We ran r2SCAN+rVV10 on La6P2NS3 in C2/m and found that its dip position in the reflection spectrum is 690 nm and its reflectance at the dip minimum is 4 %.
We ran r2SCAN meta-GGA on Cr$_{3}$Rh$_{2}$Ru in P4/mmm and found that its dip position in the reflection spectrum is 470 nm and its reflectance at the dip minimum is 56 %.
We ran r2SCAN meta-GGA on As$_{2}$CaZr in R3m and found that its dip position in the reflection spectrum is 540 nm and its reflectance at the dip minimum is 28 %.
We ran r2SCAN+rVV10 on BaIrLa in R-3m and found that its dip position in the reflection spectrum is 630 nm and its reflectance at the dip minimum is 34 %.
We ran r2SCAN meta-GGA on Ca$_{2}$Ni$_{2}$Sn$_{3}$ in C2/m and found that its dip position in the reflection spectrum is 440 nm and its reflectance at the dip minimum is 43 %.
When In$_{2}$LaPt in Cmcm is calculated with r2SCAN meta-GGA, the dip position in the reflection spectrum is 440 nm and the reflectance at the dip minimum is 41 %.
When ordered Y$_{3}$AsTe$_{1.5}$Se$_{0.5}$ in C2/m is calculated with r2SCAN+rVV10, the dip position in the reflection spectrum is 630 nm and the reflectance at the dip minimum is 19 %.
We ran r2SCAN meta-GGA on IrLaMgZn$_{2}$ in Imm2 and found that its dip position in the reflection spectrum is 560 nm and its reflectance at the dip minimum is 53 %.
We ran r2SCAN meta-GGA on As$_{3}$Ge$_{2}$SeY$_{6}$ in C2/m and found that its dip position in the reflection spectrum is 550 nm and its reflectance at the dip minimum is 31 %.
We ran r2SCAN meta-GGA on ordered LaPtSb$_{0.5}$P$_{0.5}$ in P3m1 and found that its dip position in the reflection spectrum is 490 nm and its reflectance at the dip minimum is 38 %.
We ran r2SCAN meta-GGA on GaNi$_{2}$Zn in P4/mmm and found that its dip position in the reflection spectrum is 400 nm and its reflectance at the dip minimum is 28 %.
When BaCa$_{2}$CuLa in P4/mmm is calculated with r2SCAN meta-GGA, the dip position in the reflection spectrum is 420 nm and the reflectance at the dip minimum is 48 %.
When CoNiZn$_{2}$ in P4/mmm is calculated with r2SCAN meta-GGA, the dip position in the reflection spectrum is 470 nm and the reflectance at the dip minimum is 43 %.
When ErTl in Pm-3m is calculated with r2SCAN meta-GGA, the dip position in the reflection spectrum is 720 nm and the reflectance at the dip minimum is 60 %.
When CrMoTa$_{2}$ in P4/mmm is calculated with r2SCAN meta-GGA, the dip position in the reflection spectrum is 580 nm and the reflectance at the dip minimum is 50 %.
When BCCuY in P4/nmm is calculated with r2SCAN meta-GGA, the dip position in the reflection spectrum is 520 nm and the reflectance at the dip minimum is 38 %.
We ran r2SCAN meta-GGA on CuZnSe2 in R3m and found that its dip position in the reflection spectrum is 570 nm and its reflectance at the dip minimum is 3 %.
When titanium monoantimonide in P2$_{1}$3 is calculated with r2SCAN meta-GGA, the dip position in the reflection spectrum is 520 nm and the reflectance at the dip minimum is 43 %.
When Ag$_{2}$YZn$_{5}$ in Immm is calculated with r2SCAN meta-GGA, the dip position in the reflection spectrum is 430 nm and the reflectance at the dip minimum is 53 %.
When orthorhombic iridium monosilicide is calculated with r2SCAN meta-GGA, the dip position in the reflection spectrum is 690 nm and the reflectance at the dip minimum is 35 %.
We ran r2SCAN meta-GGA on Ge$_{6}$Ni$_{6}$Sc in Immm and found that its dip position in the reflection spectrum is 400 nm and its reflectance at the dip minimum is 41 %.
When La2PdPt3Sn4 in P-4m2 is calculated with r2SCAN meta-GGA, the dip position in the reflection spectrum is 460 nm and the reflectance at the dip minimum is 35 %.
When YSc2PtAu2In3 in Amm2 is calculated with r2SCAN meta-GGA, the dip position in the reflection spectrum is 440 nm and the reflectance at the dip minimum is 44 %.
We ran r2SCAN meta-GGA on IrMoTaZr in F-43m and found that its dip position in the reflection spectrum is 570 nm and its reflectance at the dip minimum is 54 %.